crystal  system  theory  remark  result
amorphous In-Zn-O with In:Zn = 1:2  O atom (bonded to 3 In and 1 Zn; to 2 In and 2 Zn without the defect; 3.05 Å from the defect) at an O vacancy holding one H (charge -1; as H on metal; the missing O was bonded to 1 In and 3 Zn; nearest metals Zn at 1.9 Å, Zn at 2.1 Å, In at 2.3 Å, Zn at 2.4 Å and Zn at 2.8 Å)  HSE06 on r²SCAN geometries  such values missed their lab check; a learned potential made the glass; it may ionize in a larger cell; metals trap two of the electrons, and in HSE06 such forms are almost never as stable as charge +1  ¹⁷O C_Q 2.39 MHz
amorphous In-Ga oxide (In:Ga = 1:1)  O atom (bonded to 1 In and 2 Ga; 2.73 Å from the defect) at interstitial H (charge -1; as a hydroxyl; nearest metals In at 2.4 Å, Ga at 2.4 Å, Ga at 2.5 Å, Ga at 2.8 Å and Ga at 3.1 Å)  r2SCAN  such values missed their lab check; a learned potential made the glass; it may ionize in a larger cell; metals trap two of the electrons, and in HSE06 such forms are almost never as stable as charge +1  ¹⁷O C_Q 3.77 MHz; asymmetry parameter η of the electric field gradient tensor 0.65
In-Ga-Zn oxide (amorphous, 2:3:1 metal atomic ratio)  O atom (bonded to 1 In and 2 Ga; 3.27 Å from the defect) at an O vacancy (charge 0; the missing O was bonded to 2 Ga and 1 Zn; nearest metals Ga at 0.9 Å, Ga at 2.0 Å, Zn at 2.2 Å, Zn at 2.9 Å and Ga at 3.2 Å)  r2SCAN  such values missed their lab check; a learned potential made the glass; includes a lasting rearrangement of the glass  ¹⁷O C_Q 4.72 MHz; asymmetry parameter η of the electric field gradient tensor 0.16
amorphous In₂O₃ (a-In₂O₃)  O atom (bonded to 4 In; 2.44 Å from the defect) at interstitial H (charge -1; as a hydroxyl; nearest metals In at 2.6 Å, In at 2.7 Å, In at 2.7 Å, In at 2.9 Å and In at 2.9 Å)  LAK on r²SCAN geometries  such values missed their lab check; a learned potential made the glass; metals trap two of the electrons, and in HSE06 such forms are almost never as stable as charge +1; includes a lasting rearrangement of the glass  ¹⁷O C_Q 4.16 MHz
amorphous In-Ga-O with In:Ga = 1:5  O atom (bonded to 3 Ga; to 4 Ga without the defect; 3.40 Å from the defect) at interstitial H (charge -1; as a hydroxyl; nearest metals Ga at 2.3 Å, Ga at 2.8 Å, Ga at 2.8 Å, Ga at 2.8 Å and Ga at 3.2 Å)  r2SCAN  such values missed their lab check; a learned potential made the glass; the structure isn't a minimum in HSE06; metals trap two of the electrons, and in HSE06 such forms are almost never as stable as charge +1  ¹⁷O C_Q 5.25 MHz; asymmetry parameter η of the electric field gradient tensor 0.28
In-Ga-Zn oxide (amorphous, 4:1:1 metal atomic ratio)  O atom (bonded to 2 In and 2 Zn at 1.96 to 2.24 Å), melt-quench model no. 6, without defects  LAK on r²SCAN geometries  such values missed their lab check; a learned potential made the glass  ¹⁷O C_Q -0.87 MHz
In-Ga-Zn oxide (amorphous, 1:4:1 metal atomic ratio)  O atom (of a hydroxyl; neighbours Ga at 1.97 Å (which has 5 O), In at 2.15 Å (6 O), Zn at 2.21 Å (5 O); H at 0.997 Å; 1.0 Å from the defect) at interstitial H (charge +1; as a hydroxyl; nearest metals Zn at 2.5 Å, Ga at 2.6 Å, In at 2.6 Å, Ga at 2.8 Å and Ga at 2.8 Å)  r2SCAN  such values missed their lab check; a learned potential made the glass; includes a lasting rearrangement of the glass  ¹⁷O C_Q -4.91 MHz; asymmetry parameter η of the electric field gradient tensor 0.84
amorphous Ga-Zn-O with Ga:Zn = 2:1  O atom (bonded to 2 Ga and 1 Zn; 3.43 Å from the defect) at an O vacancy with two H 3.4 and 5.8 Å away (charge +2; as one H on metal and a hydroxyl; the missing O was bonded to 2 Ga and 1 Zn; the metals nearest to the vacant site are Ga at 1.7 Å, Ga at 2.0 Å, Zn at 2.2 Å, Ga at 3.3 Å and Zn at 3.4 Å)  r2SCAN  such values missed their lab check; a learned potential made the glass; includes a lasting rearrangement of the glass  ¹⁷O C_Q 5.60 MHz; asymmetry parameter η of the electric field gradient tensor 0.44
amorphous Ga-Zn oxide (Ga:Zn = 1:1)  O atom (bonded to 2 Ga and 1 Zn; 3.07 Å from the defect) at interstitial H (charge -1; as H on metal; nearest metals Zn at 1.6 Å, Ga at 1.8 Å, Zn at 2.4 Å, Ga at 3.0 Å and Zn at 3.1 Å)  LAK on r²SCAN geometries  such values missed their lab check; a learned potential made the glass; usually not the lowest form at this charge  ¹⁷O C_Q 5.06 MHz
amorphous In-Zn-O with In:Zn = 1:3  O atom (bonded to 1 In and 3 Zn at 1.91 to 2.13 Å), melt-quench model no. 7, without defects  LAK on r²SCAN geometries  such values missed their lab check; a learned potential made the glass; the sign means little, as η is near 1  ¹⁷O C_Q -1.89 MHz
In-Ga-Zn oxide (amorphous, 1:2:1 metal atomic ratio)  O atom (bonded to 1 In and 2 Ga at 1.82 to 2.14 Å), melt-quench model no. 8, without defects  LAK on r²SCAN geometries  such values missed their lab check; a learned potential made the glass  ¹⁷O C_Q 4.23 MHz
amorphous In-Zn oxide (In:Zn = 5:1)  O atom (bonded to 4 In at 2.17 to 2.24 Å), defect-free, quenched sample 3  r²SCAN with semicore states  such values missed their lab check; a learned potential made the glass  ¹⁷O C_Q 1.62 MHz
amorphous In-Zn oxide (In:Zn = 1:5)  O atom (bonded to 4 Zn at 1.92 to 2.00 Å), defect-free, quenched sample 5  r²SCAN with semicore states  such values missed their lab check; a learned potential made the glass  ¹⁷O C_Q -1.56 MHz
amorphous Ga-Zn-O with Ga:Zn = 1:2  O atom (bonded to 1 Ga and 2 Zn; 3.78 Å from the defect) at an O vacancy with one H 3.8 Å away (charge -1; as H on metal; the missing O was bonded to 2 Ga and 1 Zn; the metals nearest to the vacant site are Zn at 1.7 Å, Ga at 1.8 Å, Zn at 2.1 Å, Zn at 2.4 Å and Zn at 2.8 Å)  LAK on r²SCAN geometries  such values missed their lab check; a learned potential made the glass; metals trap two of the electrons, and in HSE06 such forms are almost never as stable as charge +1  ¹⁷O C_Q 4.94 MHz
a-InGaZnO₄ obtained at a quenching rate of 270 K ps⁻¹  O atom (bonded to 1 In, 1 Ga and 1 Zn; 2.16 Å from the defect) at an O vacancy with one H 2.1 Å away (charge -1; as H on metal; the missing O was bonded to 1 Ga and 3 Zn; the metals nearest to the vacant site are Ga at 1.7 Å, Zn at 1.8 Å, Zn at 2.0 Å, Zn at 2.6 Å and Zn at 2.7 Å)  HSE06 on r²SCAN geometries  such values missed their lab check; a learned potential made the glass; it may ionize in a larger cell; metals trap two of the electrons, and in HSE06 such forms are almost never as stable as charge +1; includes a lasting rearrangement of the glass  ¹⁷O C_Q 5.53 MHz
amorphous Ga-Zn-O with Ga:Zn = 5:1  O atom (bonded to 2 Ga and 1 Zn; 3.94 Å from the defect) at interstitial H (charge +1; as a hydroxyl; nearest metals Ga at 2.4 Å, Ga at 2.4 Å, Ga at 2.6 Å, Zn at 2.7 Å and Zn at 3.1 Å)  r2SCAN  such values missed their lab check; a learned potential made the glass; the sign means little, as η is near 1  ¹⁷O C_Q -3.83 MHz; asymmetry parameter η of the electric field gradient tensor 0.95